{"compound": "tolbachite (copper(II) chloride)", "method": "HSE", "electronic permittivity": 3.73, "refractive index": 1.93, "birefringence": 0.507, "reflectance below the gap": 0.101, "electronic polarisability [Å³ per formula unit]": 7.24}